First-principles data

r2SCAN+rVV10 shifted to the HSE06 gap gives C3H12Li2N6O7S (space group C2/c) a refractive index at long wavelengths of 1.57, an electronic permittivity of 2.47, a refractive index at 589 nm of 1.59, a birefringence at long wavelengths of 0.084, a birefringence at 589 nm of 0.088 and a Abbe number of 60.
r2SCAN+rVV10 shifted to the HSE06 gap gives Cl8KPuSr2 (space group P2/m) a refractive index at long wavelengths of 1.60, an electronic permittivity of 2.56, a refractive index at 589 nm of 1.62, a birefringence at long wavelengths of 0.031, a birefringence at 589 nm of 0.033 and a Abbe number of 56.
r2SCAN+rVV10 shifted to the HSE06 gap gives C10H16CoN2O4S4 (space group P21/c) a refractive index at long wavelengths of 1.76, an electronic permittivity of 3.09, a refractive index at 589 nm of 1.79, a birefringence at long wavelengths of 0.294, a birefringence at 589 nm of 0.320 and a Abbe number of 32.
r2SCAN shifted to the HSE06 gap gives FOPu (space group P4/nmm) a refractive index at long wavelengths of 1.93, an electronic permittivity of 3.74, a refractive index at 589 nm of 1.98, a birefringence at long wavelengths of 0.069, a birefringence at 589 nm of 0.088 and a Abbe number of 23.
r2SCAN shifted to the HSE06 gap gives HfO12P3Ta (space group R3c) a refractive index at long wavelengths of 1.68, an electronic permittivity of 2.82, a refractive index at 589 nm of 1.70, a birefringence at long wavelengths of 0.008, a birefringence at 589 nm of 0.008 and a Abbe number of 41.
r2SCAN+U shifted to the HSE06 gap gives BaMnO7P2 (space group P-1) a refractive index at long wavelengths of 1.68, an electronic permittivity of 2.82, a refractive index at 589 nm of 1.69, a birefringence at long wavelengths of 0.017, a birefringence at 589 nm of 0.018 and a Abbe number of 69.
r2SCAN shifted to the HSE06 gap gives NbO8RuSr4 (space group Cmmm) a refractive index at long wavelengths of 2.18, an electronic permittivity of 4.76, a refractive index at 589 nm of 2.03, a birefringence at long wavelengths of 0.120, a birefringence at 589 nm of 0.258 and an onset of direct absorption at 1 per μm of 1.96 eV.
r2SCAN shifted to the HSE06 gap predicts that F2K5O4Sb (space group Amm2) has a refractive index at long wavelengths of 1.54, an electronic permittivity of 2.37, a refractive index at 589 nm of 1.56, a birefringence at long wavelengths of 0.004, a birefringence at 589 nm of 0.005 and a Abbe number of 40.
r2SCAN shifted to the HSE06 gap predicts that Bi2DyLi3S6 (space group C2/m) has a refractive index at long wavelengths of 2.79, an electronic permittivity of 7.78, a refractive index at 589 nm of 3.05, a birefringence at long wavelengths of 0.143, a birefringence at 589 nm of 0.196 and a Abbe number of 8.6.
r2SCAN+rVV10 shifted to the HSE06 gap gives CrLa3Se6 (space group Pnnm) a refractive index at long wavelengths of 3.01, an electronic permittivity of 9.05, a refractive index at 589 nm of 3.42, a birefringence at long wavelengths of 0.097, a birefringence at 589 nm of 0.068 and an onset of direct absorption at 1 per μm of 1.29 eV.
r2SCAN shifted to the HSE06 gap gives KMo2O6F (space group C2/c) a refractive index at long wavelengths of 2.09, an electronic permittivity of 4.39, a refractive index at 589 nm of 2.17, a birefringence at long wavelengths of 0.258, a birefringence at 589 nm of 0.299 and a Abbe number of 20.
r2SCAN shifted to the HSE06 gap predicts that Ba2CF2N2 (space group P-3m1) has a refractive index at long wavelengths of 1.67, an electronic permittivity of 2.79, a refractive index at 589 nm of 1.70, a birefringence at long wavelengths of 0.262, a birefringence at 589 nm of 0.286 and a Abbe number of 40.
r2SCAN shifted to the HSE06 gap + spin-orbit coupling predicts that BiCl4Na (space group C2/c) has a refractive index at long wavelengths of 1.92, an electronic permittivity of 3.67, a refractive index at 589 nm of 2.00, a birefringence at long wavelengths of 0.035, a birefringence at 589 nm of 0.042 and a Abbe number of 14.
r2SCAN shifted to the HSE06 gap gives GaHKP (space group P3m1) a refractive index at long wavelengths of 2.41, an electronic permittivity of 5.81, a refractive index at 589 nm of 2.61, a birefringence at long wavelengths of 0.342, a birefringence at 589 nm of 0.461 and a Abbe number of 8.2.
r2SCAN+rVV10 shifted to the HSE06 gap predicts that Ag2Cl3Cs (space group Immm) has a refractive index at long wavelengths of 1.84, an electronic permittivity of 3.37, a refractive index at 589 nm of 1.88, a birefringence at long wavelengths of 0.037, a birefringence at 589 nm of 0.043 and a Abbe number of 30.
r2SCAN+rVV10 shifted to the HSE06 gap gives CsNpTe2 (space group R-3m) a refractive index at long wavelengths of 2.52, an electronic permittivity of 6.33, a refractive index at 589 nm of 3.00, a birefringence at long wavelengths of 0.343, a birefringence at 589 nm of 1.020 and an onset of direct absorption at 1 per μm of 1.66 eV.
r2SCAN shifted to the HSE06 gap predicts that Y2Mg3UN6 (space group C2/m) has a refractive index at long wavelengths of 2.53, an electronic permittivity of 6.41, a refractive index at 589 nm of 2.69, a birefringence at long wavelengths of 0.128, a birefringence at 589 nm of 0.135 and an onset of direct absorption at 1 per μm of 2.76 eV.
r2SCAN+rVV10 shifted to the HSE06 gap predicts that C3H10Cu2N14 (space group P-1) has a refractive index at long wavelengths of 1.90, an electronic permittivity of 3.61, a refractive index at 589 nm of 2.00, a birefringence at long wavelengths of 0.420, a birefringence at 589 nm of 0.518 and an onset of direct absorption at 1 per μm of 2.63 eV.
r2SCAN+rVV10 shifted to the HSE06 gap gives Cs2I6Tc (space group Fm-3m) a refractive index at long wavelengths of 2.30, an electronic permittivity of 5.30, a refractive index at 589 nm of 2.89, an onset of direct absorption at 1 per μm of 2.11 eV, a calculated onset above band gap of 0.31 eV and an onset of direct absorption at 10 per μm of 2.35 eV.
r2SCAN shifted to the HSE06 gap gives B2EuO6Zr (space group R-3) a refractive index at long wavelengths of 1.86, an electronic permittivity of 3.47, a refractive index at 589 nm of 1.96, a birefringence at long wavelengths of 0.024, a birefringence at 589 nm of 0.018 and an onset of direct absorption at 1 per μm of 2.67 eV.
r2SCAN shifted to the HSE06 gap gives Na6O9S2 (space group Fm-3m) a refractive index at long wavelengths of 1.52, an electronic permittivity of 2.31, a refractive index at 589 nm of 1.53, a Abbe number of 53, an onset of direct absorption at 1 per μm of 4.75 eV and a calculated onset above band gap of 0.05 eV.
r2SCAN+rVV10 shifted to the HSE06 gap predicts that C4H6CuO6 (space group P21/c) has a refractive index at long wavelengths of 1.62, an electronic permittivity of 2.61, a refractive index at 589 nm of 1.63, a birefringence at long wavelengths of 0.090, a birefringence at 589 nm of 0.101 and a Abbe number of 45.
r2SCAN shifted to the HSE06 gap + spin-orbit coupling gives BiKO12P4 (space group P21) a refractive index at long wavelengths of 1.69, an electronic permittivity of 2.87, a refractive index at 589 nm of 1.72, a birefringence at long wavelengths of 0.008, a birefringence at 589 nm of 0.009 and a Abbe number of 44.
r2SCAN shifted to the HSE06 gap + spin-orbit coupling gives Cl8Mg3Tl2 (space group C2/m) a refractive index at long wavelengths of 1.79, an electronic permittivity of 3.20, a refractive index at 589 nm of 1.83, a birefringence at long wavelengths of 0.061, a birefringence at 589 nm of 0.068 and a Abbe number of 30.